Computed values

r²SCAN with HSE06 band edges run on orthorhombic Mg2GaPN4 (Pmn21), N(i), at the allowed chemical potentials that minimize its formation energy finished: formation energy with Fermi level at valence band top (charge +1) = 3.49 eV, formation energy with Fermi level at valence band top (charge 0) = 3.57 eV, formation energy with Fermi level at valence band top (charge -1) = 5.73 eV
HSE run on monoclinic Cu2ZnIn2S5 (Cm), Zn(In), 2a site at (0.8, 0, 0.82) finished: transition level above valence band (0/-1) = 0.09 eV, transition level below conduction band (0/-1) = 1.07 eV
r²SCAN run on tetragonal HfAg(101) surface (P4/nmm), Hf termination above Hf finished: work function = 3.69 eV
r²SCAN run on Sn0.381Ti0.619O2 (P42/mnm), random alloy finished: mixing energy = 24.2 meV/atom, interaction parameter = 0.308 eV per shared site, density = 5.33 g/cm³, volume above Vegard's law = 0.6 %
r²SCAN+rVV10 with HSE06 band edges run on orthorhombic GeP2 (Pbam), As(P), Wyckoff position 4h (0.11, 0.61, 0.5), at the chemical potential limit most favourable to the defect finished: formation energy with Fermi level at valence band top (charge 0) = -0.10 eV
r²SCAN+rVV10 with HSE06 band edges run on tetragonal CuGa3As2Te2 (P-4m2), V(As), at the allowed chemical potentials that minimize its formation energy finished: formation energy with Fermi level in mid gap = 2.64 eV
r²SCAN run on Sr2Pt(OH)8 (P21/c), (010) surface, ending in H over O finished: surface energy = 0.42 J/m²
r²SCAN+U run on YTi0.75V0.25O3 (Pnma), random mixed crystal finished: formation energy = -3.52 eV per atom
r²SCAN+rVV10 with HSE06 band edges run on monoclinic GaSe (C2/m), O(Se), 4i site at (0.34, 0, 0.32), under the growth conditions most favorable for the defect finished: formation energy with Fermi level in mid gap = 0.93 eV
r²SCAN with HSE06 band edges run on SrGeO3 (P-1), interstitial Sr, in the growth that favours it most (remark: further charges may be stable) finished: formation energy with Fermi level at valence band top (charge +2) = -3.23 eV
r²SCAN with HSE06 band edges run on sulvanite-type Cu3VSe4, As(Se) (remark: further charges may be stable) finished: unpaired electrons (charge 0) = 1, unpaired electrons (charge -1) = 0.00
HSE run on tetragonal Sr3Sc2O6(103) surface (I4/mmm), Sr termination above 2 O, from the bulk band edges finished: electron affinity = 0.06 eV
r²SCAN run on AgInSbS4 (Imma), (101) surface, ending in half a plane of Sb over Ag finished: surface energy = 0.21 J/m²
r²SCAN run on double perovskite Ba2YBiO6(100) surface, Ba2O2 termination above YBiO4, from the bulk band edges finished: ionization potential = 4.64 eV
r²SCAN+rVV10 run on orthorhombic Ag2SnTeS2 (Imm2), V(Te)^{×}, under tellurium-rich conditions finished: formation energy = 1.62 eV
r²SCAN run on orthorhombic LaFeSi2(100) surface (Cmcm), LaFeSi2 termination above LaFeSi2 finished: moment within spheres of topmost atoms (Fe) = 2.43 μB
r²SCAN with HSE06 band edges run on Ba2(BO3)Br (P-3m1), F on O's site, in the growth that favours it most (remark: further charges may be stable) finished: formation energy with Fermi level at valence band top (charge +1) = -2.08 eV, formation energy with Fermi level at valence band top (charge 0) = 1.71 eV, formation energy with Fermi level at valence band top (charge -1) = 7.03 eV
HSE run on orthorhombic LaAuSe2(100) surface (Pbcm), a half-occupied layer of Au termination above Se, from the bulk band edges finished: ionization potential = 5.66 eV
r²SCAN+U run on gamma-CoV2O6 (P-1), (010) surface, ending in O (out of 3 O) over 2 O (out of 3 O) and V finished: surface energy = 0.51 J/m²
r²SCAN run on orthorhombic MoCoB (Pnma), isolated Mn solute atom (remark: it replaces Mo; with a chemical potential of -0.58 eV for the replaced atom) finished: heat of solution from its element = 0.18 eV
r²SCAN+rVV10 run on monoclinic PdSiTe4 (C2/m) finished: nearest neighbours (Si–Te) = 2.66 Å, nearest neighbours (Pd–Te) = 2.69 Å
r²SCAN with HSE06 band edges run on beta-Li3TaO4 (C2/c), C(O), 8f site, fractional coordinates 0.17, 0.38, 0.86 finished: unpaired electrons (charge +4) = 0.00, unpaired electrons (charge 0) = 0.00, unpaired electrons (charge -1) = 1, unpaired electrons (charge -2) = 0.00
r²SCAN with HSE06 band edges run on monoclinic Sr2Sb2O2Se3 (C2/m), Li(Sr), at the allowed chemical potentials that minimize its formation energy (remark: By its imaginary polar vibration the perfect crystal would distort at 0 K, and these numbers are for the undistorted form) finished: formation energy with Fermi level at valence band top (charge 0) = 0.41 eV, formation energy with Fermi level at valence band top (charge -1) = 0.41 eV
r²SCAN run on tetragonal InSe(101) surface (I4/mmm), Se termination above In finished: surface energy = 0.22 J/m²
r²SCAN+rVV10 with HSE06 band edges run on rhombohedral InSiTe (R-3m), V(Si) (remark: further charges may be stable) finished: unpaired electrons (charge -1) = 1, unpaired electrons (charge -2) = 0.00
r²SCAN+rVV10 run on C8H6Br2Cu2N4 (P21/c) finished: formation energy = 0.03 eV per atom
r²SCAN+rVV10 run on CrTi2S6 (C2/m), (20-1) surface, ending in 3 S over CrTi2 finished: cleavage energy = 20.7 meV/Å², tensile surface stress averaged over directions = 0.3 N/m
r²SCAN+rVV10 run on NiAs-type ScTe(0001) surface, a half-occupied layer of Te termination above Sc finished: work function = 4.32 eV
r²SCAN run on triclinic Ag3AuF12(001) surface (P-1), F termination above F and F finished: mean surface energy = 0.27 J/m², mean tensile surface stress averaged over directions = 0.3 N/m
r²SCAN+U run on orthorhombic CaMnO3(001) surface (Pnma), 2 O termination above O finished: filled surface states above valence top = 0.30 eV, tensile surface stress averaged over directions = 0.7 N/m
r²SCAN with HSE06 band edges run on γ-Ca3(PO4)2, V(O), Wyckoff position 18h (0.16, 0.84, 0.57), at the chemical potential limit most favourable to the defect (remark: further charges may be stable) finished: formation energy with Fermi level in mid gap = 1.26 eV
r²SCAN with HSE06 band edges run on Ag2Ga2SeS3 (C2), V on Ga's site, in the growth that favours it most finished: formation energy with Fermi level at valence band top (charge +2) = -0.10 eV, formation energy with Fermi level at valence band top (charge +1) = -0.06 eV, formation energy with Fermi level at valence band top (charge 0) = 0.62 eV, formation energy with Fermi level at valence band top (charge -1) = 2.82 eV